perovskite cell of 8 SrZrO3 units with co-substitution of 1 Zr by Sc and 1 O by F, relaxed to zero stress, lowest-energy configuration sampled, SG P1 / r²SCAN+rVV10 (remark: not checked against measurements) / O contribution to the valence band maximum: 0.94 / Zr contribution to the conduction band minimum: 0.85 / Sr contribution to the conduction band minimum: 0.07 / O contribution to the conduction band minimum: 0.06
anatase-phase TiO2 in which 1 La and 1 Sb replace Ti atoms in a cell of 16 formula units, relaxed to zero stress, lowest-energy configuration sampled, SG P1 / r²SCAN+rVV10 (remark: not checked against measurements; functionals give different space groups) / O contribution to the valence band maximum: 0.93 / Ti contribution to the valence band maximum: 0.06 / Ti contribution to the conduction band minimum: 0.97
perovskite cell of 8 BaTiO3 units with co-substitution of 2 Ba by Sr and 2 Ti by Hf, single quasirandom supercell with Cm symmetry at zero stress / r²SCAN+rVV10 (remark: not checked against measurements) / O contribution to the valence band maximum: 0.99 / Ti contribution to the conduction band minimum: 0.84 / Hf contribution to the conduction band minimum: 0.07 / O contribution to the conduction band minimum: 0.07
perovskite-phase SrZrO3 with 1 magnesium and 2 tantalum co-substituted for zirconium in every 8 formula units, lowest-energy configuration found, relaxed to zero stress, space group P-1 / r²SCAN+rVV10 (remark: not checked against measurements) / O contribution to the valence band maximum: 0.95 / Ta contribution to the conduction band minimum: 0.44 / Zr contribution to the conduction band minimum: 0.43 / O contribution to the conduction band minimum: 0.09
TiO2 in the rutile structure with Ti partially replaced by V and Li (3 and 1, respectively, in 16 formula units), relaxed to zero stress, lowest-energy configuration sampled, SG P1 / r²SCAN+rVV10 (remark: not checked against measurements) / O contribution to the valence band maximum: 0.97 / V contribution to the conduction band minimum: 0.64 / Ti contribution to the conduction band minimum: 0.22 / O contribution to the conduction band minimum: 0.14
perovskite cell of 8 BaTiO3 units with co-substitution of 1 Ba by Ca and 1 Ti by Zr, R3m, one SQS, σij = 0 / r²SCAN+rVV10 (remark: not checked against measurements) / O contribution to the valence band maximum: 0.99 / Ti contribution to the conduction band minimum: 0.87 / O contribution to the conduction band minimum: 0.10
perovskite BaZrO3 with 1 Nb for Zr and 1 N for O in 8 formula units, lowest arrangement found, stress-free, space group P4 / r²SCAN+rVV10 (remark: not checked against measurements) / O contribution to the valence band maximum: 0.45 / N contribution to the valence band maximum: 0.39 / Nb contribution to the valence band maximum: 0.12 / Nb contribution to the conduction band minimum: 0.46 / Zr contribution to the conduction band minimum: 0.44 / O contribution to the conduction band minimum: 0.06
rutile TiO2 with 4 interstitial H and 1 Ti vacancy in 16 formula units, relaxed to zero stress, lowest-energy configuration sampled, SG P1 / r²SCAN+rVV10 (remark: not checked against measurements; the rutile cell can't hold a distortion that may lower it) / O contribution to the valence band maximum: 0.97 / Ti contribution to the conduction band minimum: 0.95 / O contribution to the conduction band minimum: 0.05